First-principles data

MoS2 doped to 10^20.7 cm⁻³ with niobium and grown at 1100 °C with the anion chemical potential a fraction 1 of the way from the anion-poor to the anion-rich limit | VASP (PBEsol) | log₁₀ of the hole density in cm⁻³: 20.70 | log10 dopant solubility [cm^-3]: 20.89 | chemical-potential supersaturation: -0.151 eV
MoSe2 doped to 10^19.2 cm⁻³ with niobium and grown at 700 °C with the anion chemical potential a fraction 0.7 of the way from the anion-poor to the anion-rich limit | VASP (PBEsol with hybrid band edges) | log₁₀ of the hole density in cm⁻³: 18.23 | chemical-potential supersaturation: -0.525 eV
beryllium-doped GaAs containing 20 mol% GaP, with a dopant concentration of 10^19.3 cm⁻³, after growth in 10^−1 bar of hydrogen at 1000 °C and anion share 0.57 followed by annealing at 550 °C | Our DFT code (r²SCAN) | log₁₀ of the hole density in cm⁻³: 19.30 | chemical-potential supersaturation: -0.830 eV
SnS, doped with 10^18.5 cm⁻³ Tl, grown at 300 °C with anion share 1 and 10^−2 bar of hydrogen, annealed at 250 °C | Our DFT code (r²SCAN) (remark: hydrogen from H2 or its compound with the anion, whichever gives it the lower chemical potential) | log₁₀ of the hole density in cm⁻³: 19.45 | log10 dopant solubility [cm^-3]: 19.92 | chemical-potential supersaturation: -0.238 eV
GaSe doped to 10^17.8 cm⁻³ with cadmium and grown at 860 °C with the anion chemical potential a fraction 1 of the way from the anion-poor to the anion-rich limit | HSE06 defect energies in mass action | log₁₀ of the hole density in cm⁻³: 16.27 | log₁₀(compensating charge density/cm⁻³): 15.32 | log10 dopant solubility [cm^-3]: 17.24 | chemical-potential supersaturation: 0.226 eV
BP, doped with 10^19.65 cm⁻³ Be and 10^15.4 cm⁻³ N, grown at 1100 °C with anion share 0.5 and 10^−1 bar of hydrogen, annealed at 700 °C | VASP (PBEsol with hybrid band edges) | log₁₀ of the hole density in cm⁻³: 19.64 | acceptor ionization energy: 0.0792 eV | log₁₀(compensating charge density/cm⁻³): 17.46 | log10 dopant solubility [cm^-3]: 17.39 | chemical-potential supersaturation: 0.494 eV
Si co-doped with B (10^18.65 cm⁻³) and Sn (10^19.1 cm⁻³) and grown at 1150 °C | Our DFT code (r²SCAN) | log₁₀ of the hole density in cm⁻³: 18.65 | log10 dopant solubility [cm^-3]: 20.08 | chemical-potential supersaturation: -0.316 eV
SnS, doped with 10^17.6 cm⁻³ Na, grown at 250 °C with anion share 1 | HSE (33% exact exchange) defect energies in mass action | log₁₀ of the hole density in cm⁻³: 17.83 | chemical-potential supersaturation: -0.212 eV
niobium-doped MoTe2 with a dopant concentration of 10^20.35 cm⁻³, annealed at 675 °C after growth at 800 °C, an anion share of 0.6 and a hydrogen partial pressure of 10^−4 bar | VASP (PBEsol with hybrid band edges) | log₁₀ of the hole density in cm⁻³: 19.92 | acceptor ionization energy: 0.110 eV | log10 dopant solubility [cm^-3]: 20.88 | chemical-potential supersaturation: -0.272 eV
Ge:Ga ([Ga] = 10^20.63 cm⁻³) grown at 900 °C | HSE (25% exact exchange in Si, 33% in Ge) defect energies with mass action | log₁₀ of the hole density in cm⁻³: 20.63 | log10 dopant solubility [cm^-3]: 20.72
WS2 grown at 700 °C with anion share 1, incorporating 20% MoS2 and 10^16 niobium atoms per cm³ | Our DFT code (r²SCAN) | log₁₀ of the hole density in cm⁻³: 15.96 | chemical-potential supersaturation: -1.39 eV
GaAs grown at 770 °C with anion share 0.5, incorporating 40% GaP and 10^16.87 beryllium atoms per cm³ | Our DFT code (r²SCAN) | log₁₀ of the hole density in cm⁻³: 16.85 | log10 dopant solubility [cm^-3]: 20.35 | chemical-potential supersaturation: -1.26 eV